Fe2RuAl3 [P4/mmm, No. 123] / r2SCAN (remark: doubtful: it relaxed to a cell whose proportions differ from the given one's by over 8%) / energy of formation -0.4 eV per atom
TiNi2Al3 [P4/mmm, No. 123] / LDA (remark: doubtful: it includes the strain energy of another functional's geometry) / energy of formation -0.6 eV per atom
V3Te [Pm-3n, No. 223] / PBEsol / energy of formation -0.2 eV per atom
C3Si5Ge8 [R3m, No. 160] / LDA (remark: doubtful: it includes the strain energy of another functional's geometry) / energy of formation 0.5 eV per atom
Ti8CuRuRh2 [I4/mmm, No. 139] / PET-MAD-S 1.6 (machine-learned potential) / energy of formation -0.5 eV per atom
LaC [I-43m, No. 217] / PBEsol / energy of formation 0.7 eV per atom
Ba2PtSi [R3m, No. 160] / PBEsol / energy of formation -0.7 eV per atom
NiCu [R-3m] / PET-OMat-S (machine-learned potential) / energy of formation 0.0 eV per atom
ordered Mg0.6Zn0.4O [I4/mmm, No. 139] / HSE06 (remark: doubtful: it includes the strain energy of another functional's geometry) / energy of formation -2.3 eV per atom
SrCdOTe [Cmc21, No. 36] / MACE-MPA-0+D3(BJ) (machine-learned potential) / energy of formation -1.6 eV per atom
AlSeI [C2/m, No. 12] / r2SCAN+D3(BJ) / energy of formation -1.0 eV per atom
NiCdGa [Amm2, No. 38] / HSE06 / energy of formation -0.2 eV per atom
BaSr2CaS4 [P2/m, No. 10] / r2SCAN / energy of formation -2.4 eV per atom
Cu5InP [P4/mmm, No. 123] / vdW-DF2 / energy of formation 0.1 eV per atom
Zn2BiSbO6 [R-3] / PBEsol / energy of formation -1.4 eV per atom
hafnon (hafnium orthosilicate) / WC (remark: doubtful: it includes the strain energy of another functional's geometry) / energy of formation -3.2 eV per atom [measured: formation enthalpy = -2050.6 kJ/mol (hafnon (zircon structure), 298 K, drop solution calorimetry)]
Ba3Lu4O9 [R3, No. 146] / rVV10 (remark: doubtful: it includes the strain energy of another functional's geometry) / energy of formation -3.4 eV per atom
CsTbS2 [P63/mmc, No. 194] / SevenNet-l3i5 (machine-learned potential) / energy of formation -1.8 eV per atom
Y2AlGaN4 [C2/m, No. 12] / RPA@r2SCAN / energy of formation -1.2 eV per atom
PdZn5 [P-62m, No. 189] / BEEF-vdW / energy of formation -0.2 eV per atom
ordered In0.5Ga0.5S [I4/mcm, No. 140] / PBEsol / energy of formation -0.6 eV per atom
Mn2InSn [P4/mmm, No. 123] / PET-OMat-S (machine-learned potential) (remark: not the ground state) / energy of formation 0.2 eV per atom
Y2Ir2Cu [Immm, No. 71] / r2SCAN+SOC / energy of formation -0.7 eV per atom
ordered Ga0.2Al0.8P [I-4m2, No. 119] / LDA / energy of formation -0.6 eV per atom